DFT results

In3GaN4 (Pmc21) by DFT-r2SCAN -> magnetic moment per atom 0.0 μB/atom